First-principles data

compound & case & theory & remark & result \\
\hline
step CH3CH(CH3)OH* → CH3CH(CH2)OH* + H* on hfac-precovered Ir(111) (1.9 hfac/nm²) & 1.61 nm² cell, hfac: hexafluoroacetylacetonate & harmonic transition-state theory on optB88-vdW//rev-vdW-DF2 & the same calculation in rev-vdW-DF2 missed its lab check on clean surfaces' barriers; any barrier to entering the layer is left out; may be too fast, as any rise to the separated fragments isn't counted & log10 γ (reaction probability per gas-phase collision with the surface, no blocking by the layer, 300 °C) -1.3 \\
reaction Ru(CH2CHCHCH2)(PhEt)* → Ru(cyclo[C(CHCH3)CHCHCHCHCH])(CH2CHCHCH2)* + H* on Ru(0001) & PhEt: ethylbenzene & harmonic transition-state theory on RPBE//rev-vdW-DF2 & the barrier may be far too high, as the path may not begin at the reactant's lowest pose & log10 of the reactive sticking probability at 300 °C -5.5 \\
dissociation of adsorbed NH3 into adsorbed NH2 and H on (CH3)3CN-precovered Mo(321) (3.0 (CH3)3CN per nm²) & surface cell area 1.67 nm² & harmonic transition-state theory on rev-vdW-DF2 & this method missed its lab check on clean surfaces' barriers; the layer has a lower arrangement that the search missed; counts from the reactant's rearranged layer; the top may be too high, as its layer is in a higher form than the reactant's; the search may have missed a lower arrangement of the layer; any barrier to entering the layer is left out & log10 γ (reaction probability per gas-phase collision with the surface, no blocking by the layer, 300 °C) -0.2 \\